First-principles data

r2SCAN meta-GGA gives Cs$_{3}$AlGe$_{2}$O$_{7}$ (C2/c) a Pugh ratio (K/G) of 2.43, a longitudinal acoustic velocity of 3.43 km/s, a shear wave velocity of 1.77 km/s, an average sound velocity of 1.98 km/s, a θ$_{D}$ of 218 K and a minimum lattice thermal conductivity κ$_{min}$ of 0.53 W/mK.
r²SCAN+U predicts that CuNiF$_{6}$ (R-3) has a Pugh ratio (K/G) of 0.99, a longitudinal acoustic velocity of 4.94 km/s, a shear wave velocity of 3.24 km/s, an average sound velocity of 3.55 km/s, a θ$_{D}$ of 472 K and a minimum lattice thermal conductivity κ$_{min}$ of 1.3 W/mK.
r2SCAN meta-GGA gives Ti$_{6}$IrP$_{2}$ (P-62m) an E$_{f}$ of -0.95 eV atom⁻¹.
r2SCAN meta-GGA gives Zr$_{6}$VBi$_{2}$ (P-62m) a closest Zr–V contact distance of 2.69 angstrom and a closest Zr–Bi contact distance of 3.07 angstrom.